Computed values

We ran GGA-PBE on AgZnH3 (Pm-3m) and found that its calculated density is 5.971 g/cm^3, its ⟨dNN⟩ is 1.982 Å, its cell length a is 3.660 Å and its average of the 12 shortest interatomic distances from the Ag site is 2.588 Å.

We ran GGA-PBEsol on GeCO4 (P2) and found that its calculated density is 4.054 g/cm^3, its ⟨dNN⟩ is 1.482 Å, its cell length a is 5.057 Å, its b is 4.377 Å, its unit-cell edge length c is 8.253 Å and its lattice parameter β (conventional cell) is 91.43 degrees.

We ran r²SCAN on NiIn2O4 (I4/mmm) and found that its calculated density is 7.294 g/cm^3, its ⟨dNN⟩ is 1.971 Å and its cell length a is 3.760 Å.

We ran GGA-PBE on CSiO4 (C2221) and found that its calculated density is 2.728 g/cm^3, its ⟨dNN⟩ is 1.431 Å, its cell length a is 6.337 Å, its b is 6.341 Å, its unit-cell edge length c is 6.306 Å and its average of the 4 shortest interatomic distances from the C site is 1.391 Å.

When Ge2In2STe4 (Cm) is calculated with r²SCAN, the calculated density is 5.652 g/cm^3, the ⟨dNN⟩ is 2.690 Å, the cell length a is 13.52 Å, the b is 5.898 Å, the unit-cell edge length c is 9.419 Å and the lattice parameter β (conventional cell) is 134.1 degrees.

When delta′-niobium(III) nitride is calculated with GGA-PBEsol, the calculated density is 8.515 g/cm^3, the ⟨dNN⟩ is 2.193 Å, the cell length a is 2.958 Å, the unit-cell edge length c is 5.504 Å and the min. NN distance for Nb is 2.193 Å. In the lab, it shows a = 2.968, c = 5.535 Å (δ (NbN II), hexagonal, X-ray powder diffraction). In the lab, NbN (phase not stated) shows a density of 8.4 g/cm³ (298 K).

We ran GGA-PBE on CSn5 (P3m1) and found that its calculated density is 5.687 g/cm^3, its ⟨dNN⟩ is 2.551 Å, its cell length a is 4.310 Å, its unit-cell edge length c is 10.99 Å and its average first-shell bond length around the Sn site is 2.729 Å.

When TaNbSe5 (Cm) is calculated with GGA-PBE, the calculated density is 4.932 g/cm^3, the ⟨dNN⟩ is 2.403 Å, the cell length a is 10.17 Å, the b is 8.625 Å, the unit-cell edge length c is 6.731 Å and the lattice parameter β (conventional cell) is 130.3 degrees.

We ran GGA-PBE on IrCoAl2 (Fm-3m) and found that its calculated density is 9.900 g/cm^3, its ⟨dNN⟩ is 2.552 Å, its cell length a is 5.894 Å and its average of the 8 shortest interatomic distances from the Ir site is 2.552 Å.

We ran r²SCAN on spinel Y2CdS4 (Fd-3m) ((001) biaxial strain, ε = +3%) and found that its calculated density is 3.833 g/cm^3, its ⟨dNN⟩ is 2.637 Å, its shortest S–X distance (X in the first shell) is 2.600 Å, its longest S bond length in the first coordination shell is 2.768 Å and its perpendicular strain ε⊥ along the (001) normal is -3.955 %. Experiment gives unstrained Y2CdS4 (spinel, Fd-3m) a density of 3.94 g/cm³ (calculated from X-ray cell).

We ran r²SCAN on TaWNb2P4 (Amm2) and found that its calculated density is 9.027 g/cm^3, its ⟨dNN⟩ is 2.496 Å, its cell length a is 3.302 Å, its b is 6.551 Å, its unit-cell edge length c is 11.47 Å and its average of the 6 shortest interatomic distances from the Nb site is 2.524 Å.

When Mn (elemental manganese) (Fm-3m) (initial structure: Fmmm) is calculated with GGA-PBEsol, the calculated density is 8.809 g/cm^3, the ⟨dNN⟩ is 2.447 Å, the cell length a is 3.460 Å and the min. NN distance for Mn is 2.447 Å. As measured, Mn (cubic) has a density of 7.47 g/cm³ (293 K).